Within HSE06 ΔSCF on r2SCAN geometries, an amorphous multicomponent oxide with In, Ga and Zn cations in a mole ratio of 4:1:1 (non-defective) (remark: such values missed their lab check; a learned potential made the glass) is found to have a change in the mean binding-energy difference O 1s less In 3d (relative to crystalline In2O3, highest of 7 quenched samples) of 0.12 eV, a scatter (1σ) of the change in the mean binding-energy difference O 1s less In 3d (over 7 quenched samples) of 0.07 eV, a change in the mean binding-energy difference O 1s less Zn 2p (relative to crystalline ZnO, mean over 7 quenched samples) of -0.48 eV, a change in the mean binding-energy difference O 1s less Zn 2p (relative to crystalline ZnO, lowest of 7 quenched samples) of -0.63 eV, a change in the mean binding-energy difference O 1s less Zn 2p (relative to crystalline ZnO, highest of 7 quenched samples) of -0.42 eV and a scatter (1σ) of the change in the mean binding-energy difference O 1s less Zn 2p (over 7 quenched samples) of 0.07 eV.
a-In-Ga-O (cation ratio In:Ga = 2:1) (no defects, quench #3) was studied in HSE06 ΔSCF on r2SCAN geometries (remark: such values missed their lab check; a learned potential made the glass), where its change in the mean binding-energy difference O 1s less In 3d (relative to crystalline In2O3) equals -0.13 eV and its change in the mean binding-energy difference O 1s less Ga 2p (relative to crystalline β-Ga2O3) equals -0.48 eV.